First-principles data

Task: estimate the r2SCAN result for Be incorporated on the Y sublattice in cubic Y2O3 (space group Ia-3) (8a site, CN = 6 (O), d_avg = 2.28 Å).
Answer: number of unpaired electrons (q = +3) 0.0, number of unpaired electrons (q = +2) 1, number of unpaired electrons (q = +1) 0.0, number of unpaired electrons (q = 0) 1 and number of unpaired electrons (q = -1) 0.0

Q: What does PBEsol on r2SCAN+rVV10 geometries give for a vacancy of O at the 180° domain wall on (010) in polar orthorhombic (Pca21) HfO2 (with the tetragonal pattern kept and the polar layers in register, charge +2, defect at (0.25, 0.75, 0.25) of the non-polar parent's cell, 3-fold O site, one defect per 53 Å² of wall, wall moving with oxygen staying in its cation tetrahedron) (remark: not checked against measurements)?
A: The barrier to domain-wall motion in the defect-free reference, same wall area is 0.234 eV.

Q: What does dielectric-dependent range-separated hybrid r2SCAN give for a single F atom adsorbed on free-standing puckered SnS monolayer?
A: The preferred charge state when the Fermi level lies at the middle of the band gap is -1 e, the maximum stable defect charge q_max is 1 e and the stable charge state, min. is -1 e.

Q: What does transition-state theory on optB88-vdW//r2SCAN+rVV10 give for the reaction O-H* + Ru(EtCp)(NC4H4) → O-Ru(EtCp)* + pyrrole (Ru(EtCp)(NC4H4) = (ethylcyclopentadienyl)(pyrrolyl)ruthenium) at a full inhibitor layer of bis(dimethylamino)dimethylsilane (bound by SiMe2(NMe2)2 + H* → SiC4H12N* + C2H7N; 2.1 per nm²), less one molecule per cell, on non-crystalline SiO2 with 4.1 surface OH groups per square nanometer (1.45 nm² periodic slab, gas held at 10 Pa) (remark: not checked against measurements; one patch of a glass that a learned potential made; the reference layer relaxed to a lower form; the slab has a lower form; with estimated vibrations)?
A: The Arrhenius activation energy of the gaseous product's desorption step, 250 °C is 1.14 eV and the log10 k in s⁻¹ for the product desorption step at 250 °C is 6.7.

Q: What does r2SCAN give for an O atom (bonded to 3 In; 2.79 Å from the defect) at an O vacancy holding two H (charge +2; as one H on metal and a hydroxyl; the missing O was bonded to 4 In; nearest metals In at 2.0 Å, In at 2.3 Å, In at 2.4 Å, In at 3.0 Å and In at 3.7 Å) in glassy In2O3 (remark: such values missed their lab check; a learned potential made the glass)?
A: The NQCC C_Q for ¹⁷O is 5.49 MHz and the η (EFG) is 0.61.

Q: What does PBEsol give for sulfur replacing iridium at the 60-degree (1/2)⟨110⟩ dislocation in Ir (space group Fm-3m) (1/2⟨110⟩(111) slip system, dislocation line along ⟨110⟩, one defect every 8.1 Å along the dislocation)?
A: The shortest bond length of S at the dislocation core is 2.29 angstrom, the q_Löwdin(S) at the dislocation core is 0.00 e, the core-centre distance of the minimum-energy site is 4.5 angstrom and the ΔV/V (Voronoi) of its most favorable site in the clean core is 8.2 %.

Q: What does r2SCAN give for a Ga atom (bonded to 4 O; 3.99 Å from the defect) (the lower in coupling of 2 such) at an O vacancy (charge 0; the missing O was bonded to 1 In, 1 Ga and 2 Zn; nearest metals Ga at 1.8 Å, In at 2.3 Å, Zn at 2.5 Å, Zn at 2.5 Å and Zn at 3.2 Å) in amorphous InGaZnO4 (remark: such values missed their lab check; a learned potential made the glass)?
A: The ⁷¹Ga QCC (C_Q) is 8.0 MHz and the η (EFG) is 0.79.

Q: What does ωB97X-D3(BJ) give for an intermediate of the gas-phase ligand exchange AlF3 + Al(C2H5)3 → Al(C2H5)F2 + Al(C2H5)2F (singlet, with both the old and the new bonds)?
A: The length of the Al–F bond that is cleaved in the reaction is 1.79 angstrom, the Al-F Mayer bond order (bond broken by the reaction) is 0.63, the length of the Al–C bond that is cleaved in the reaction is 2.22 angstrom, the Al-C Mayer bond order (bond broken by the reaction) is 0.51, the r(Al–C) for the bond made in the reaction is 2.04 angstrom and the Mayer bond index of the Al-C bond that the reaction creates is 0.72.

Q: What does CCSD(T)//ωB97X-D3(BJ) give for the gas-phase dissociative ionization e⁻ + BH(CO) → B(CO)⁺ + H + 2 e⁻ (remark: not checked against measurements)?
A: The 0 K thermochemical limit for the reaction is 12.58 eV.

Task: estimate the ωB97M-V//ωB97X-D3(BJ) result for the gas-phase dissociative ionization e⁻ + AlMe2(OiPr) → AlMe(OiPr)⁺ + CH3 + 2 e⁻ (remark: not checked against measurements).
Answer: 0 K thermochemical limit for the reaction 9.77 eV

Task: estimate the r2SCAN + Boltzmann transport with a constant mean free path result for In2Au2Sr (space group Pnma) (relaxed using the r2SCAN functional, b the shortest axis and c the longest) (remark: not checked against measurements).
Answer: transverse Lorentz-force magnetoresistance Δρ/ρ (mean over three axes, B × MFP = 100 T nm) 5.7 %, transverse Lorentz-force magnetoresistance Δρ/ρ (mean over three axes, B × MFP = 1000 T nm) 110 %, three-axis-averaged longitudinal orbital magnetoresistance at Bλ = 100 T·nm 2.8 % and three-axis-averaged longitudinal orbital magnetoresistance at Bλ = 1000 T·nm 35 %

Task: estimate the r2SCAN+rVV10 result for a freestanding (110)-oriented monoclinic Hf0.5Zr0.5O2 (P21/c) thin film with a thickness of 16 cation layers (alternating Hf and Zr planes, bare surfaces) (remark: not checked against measurements).
Answer: surface energy σ (mean of both faces) 1.8 J/m^2, energy with respect to the bulk monoclinic (P21/c) phase 269.7 meV per cation, ΔE_bulk of the parent phase relative to the m-phase (P21/c) 0.4 meV per cation and size of the vacuum-level shift from one face to the other 0.17 eV